Computed values

optB88-vdW run on Pd1 Ta2 Te6 (space group No. 12), point defect V_Ta (q = 0), 27-atom cell, from the pure elements (remark: doubtful: it includes the strain energy of another functional's geometry) finished: formation energy = 2.5 eV
r2SCAN+SOC run on Nb3 Ta4 W3 (space group No. 38) (remark: doubtful: it includes the strain energy of another functional's geometry) finished: formation energy referenced to the I4/mmm phases of Ta2W3 and Ta2Nb3 = 17.85 meV atom⁻¹
GGA-PBEsol run on Mg1 Pd6 Sc1 (space group No. 123), point defect Mg_Pd (q = 0) (next to 8 Pd and 4 Sc), 32-atom cell, from the pure elements finished: formation energy = -0.4 eV
mBJ run on GeS2 (space group P42/nmc), Ta substituting for Ge, 1 in 8 (remark: doubtful) finished: theoretical width of the largest electronic gap close to EF = 0.960 eV; vs measured: undoped GeS2 (amorphous): optical gap 3.15 eV
GGA-PBEsol run on Cu1 La1 O3 (space group No. 57) finished: lowest zone-center optical phonon frequency (negative if imaginary) = 65.69 cm⁻¹
r²SCAN run on TaGe2 (tantalum digermanide) (space group No. 151), point defect V_Ta (q = 0), 27-atom cell, Ge-rich (remark: doubtful: it includes the strain energy of another functional's geometry) finished: formation energy = 1.7 eV
GGA-PBEsol run on Pd4Ag (space group R-3m) finished: volume = 15 Å³/atom
CAM-B3LYP run on Co1 I4 Rb2 (space group No. 11), point defect Co_i (q = 0), 28-atom cell finished: theoretical HOMO-LUMO energy gap ΔEHL = 3.839 eV, net spin magnetic moment per cell = 13 μB, highest spin moment of any atom = 2.583 μB
HISS run on Ba4Zr3O10 (space group I4/mmm), Na substituting for Ba (9-fold site), 1 in 8 finished: theoretical width of the largest electronic gap close to EF = 5.265 eV, theoretical HOMO-LUMO energy gap ΔEHL = 0.000 eV, net spin magnetic moment per cell = 1 μB, highest spin moment of any atom = 0.165 μB
r²SCAN run on Ni5 Ru1(010) surface (space group No. 59), 3.7 Å film finished: E_surf = 2.4 J/m²
MACE-MPA-0 (machine-learned potential) run on As4 Ga4 In1 P1 (space group No. 44) finished: volume = 24 Å³/atom
r²SCAN run on LiBaP (space group P63/mmc), (11-20) surface, 4.5 Å film finished: electron affinity (EA) = 1.5 eV
r²SCAN run on Te1 Ti3(111) surface (space group No. 221), 9.4 Å film finished: E_surf = 1.3 J/m²
r²SCAN run on stannite Cu2ZnSiTe4 (space group I-42m), Nb substituting for Si, 1 in 4 finished: substitution energy = 0.2 eV
GGA-PBEsol run on In3AlAs2Sb2 (space group P3m1), (11-20) surface, 8.8 Å film finished: electron affinity (EA) = 3.8 eV
PBEsol+DMFT run on Mo1 Se8 Ti2 Zr1 (space group No. 12) finished: largest lasting magnetic moment of any d shell in the paramagnetic regime = 1.188 μB, maximum instantaneous local moment of a d shell = 2.103 μB
r2SCAN+D3(BJ)-ATM run on Al5 In1 P2 Sb4 (space group No. 1), point defect Cd_In, 1 in 4 finished: theoretical width of the largest electronic gap close to EF = 0.630 eV, theoretical HOMO-LUMO energy gap ΔEHL = 0.000 eV
PET-OMAD-S (machine-learned potential) run on NbGa (space group I41/amd) finished: bulk modulus K = 155 GPa
r2SCAN+SOC run on W4PtCuAl10 (space group Fmmm), Sn substituting for Al (next to 6 Al, 1 Cu, 1 Pt and 4 W), 1 in 20 finished: density of states within about 0.4 eV of the Fermi energy = 0.247 states/eV per atom
HSE run on orthorhombic SrCuO2, point defect Rb_Sr, 12.5% Rb finished: density of states within about 0.4 eV of the Fermi energy = 0.115 states/eV per atom
rVV10 run on As1 Ge1 Sb1 Sr2(010) surface (space group No. 2), 14.0 Å film finished: density of states within about 0.2 eV of the Fermi energy = 0.124 states/eV per atom
GGA-PBEsol run on Co3 Fe1 Y2(10-10) surface (space group No. 194), 8.8 Å film finished: workfunction = 2.9 eV
CHGNet 0.3.0 (machine-learned potential) run on AgMnSe2 (space group P-3m1), (11-20) surface, 7.5 Å film finished: E_surf = 0.1 J/m²
r²SCAN run on Rh5AuIn4 (space group P4/mmm), neutral Au vacancy, 40-atom cell, from the pure elements finished: formation energy = 1.6 eV